Crystal & Space group & Case & Method & Remark & Energy of substitution [eV] \\
\hline
elpasolite Rb2NaAlF6 & Fm-3m & As substituting for Al, 1 in 4 & PBEsol & - & 6.6 \\
Y2NbIr3 & P63/mmc & Sc substituting for Nb, 1 in 6 & r2SCAN & - & -0.4 \\
orthorhombic LaGaO3 & Pnma & Ge substituting for O (site 1 of 2), 1 in 24 & r2SCAN & - & 9.6 \\
Tl5Nb2S4Br9 & C2/m, No. 12 & Cd substituting for Tl (Cd(Tl)) (6-fold site), substitution level 1/10 & rev-vdW-DF2 & doubtful: it includes the strain energy of another functional's geometry & 1.4 \\
ZnCa2NAs & P4/mmm, No. 123 & Sb substituting for As (Sb(As)), substitution level 1/6 & PBEsol & - & 0.3 \\
fluorite protactinium dioxide & - & Zr substituting for Pa (Zr(Pa)), substitution level 1/8 & PET-OMat-S (machine-learned potential) & - & 1.2 \\
Nb6Mg3O11 & P-3m1, No. 164 & Sc substituting for Mg (Sc(Mg)) (4-fold site), substitution level 1/6 & r2SCAN & doubtful & -1.0 \\
AlCrZnS4 & Imma, No. 74 & Pb substituting for Al (Pb(Al)), substitution level 1/4 & r²SCAN+rVV10 & - & 3.4 \\
Sn5Ge7 & P-4m2 & In substituting for Ge (site 4 of 4), 1 in 14 & optB88-vdW & - & 0.3 \\
Al2GaAsSb2 & P3m1, No. 156 & Sn substituting for Al (Sn(Al)) (site 1 of 4), substitution level 1/16 & AM05 & doubtful: it includes the strain energy of another functional's geometry & 0.8 \\
SnCuZr & P-6m2, No. 187 & As substituting for Sn (As(Sn)), substitution level 1/12 & PBEsol & - & -0.3 \\
AlNiY3S7 & P6_3, No. 173 & P substituting for S (P(S)) (site 3 of 3), substitution level 1/14 & PBEsol & doubtful: two programs disagree under PBEsol & 1.5 \\